Simulation summary

Within r²SCAN+U+rVV10, VInI₃ (Pnma, no. 62) is found to have a shear modulus of elasticity of 14 GPa and a modulus of elasticity in tension of 35 GPa.
NbCrO₅ (C2, no. 5) was studied in r²SCAN+U+rVV10, where its computed smallest direct band-gap energy Eg,dir equals 1.87 eV.
Within r2SCAN, Cr₂La₂B₃ (P-3m1, no. 164) is found to have a ρ of 5.36 g cm⁻³, an E_compound − E_competing phases of 326 meV atom⁻¹, an energy of cohesion of 4.80 eV/atom and a density of states at the Fermi energy of 0.43 per eV per atom.
Co3Se4 (Cmce) was studied in r2SCAN, where its ρ equals 7.08 g cm⁻³, its energy of cohesion equals 3.71 eV/atom and its density of states at the Fermi energy equals 0.493 per eV per atom. In the lab, Co3Se4 (bornhardtite, Fd-3m) shows a density of 6.17 g/cm³.
Pt₂IrCo₃ (P4/mmm, no. 123) was studied in r2SCAN, where its volume equals 13.3 Å^3/atom.
CsPaTe3 (Pm-3m) was studied in HSEsol, where its enthalpy of formation equals -1.08 eV/atom.
NbO₅P(20-3) (Cc, no. 9) was studied in r2SCAN, where its surface formation energy equals 1.09 J/m².
ZrZnCaS₄ (P4₁22, no. 91) was studied in r2SCAN, where its volume equals 22.4 Å^3/atom.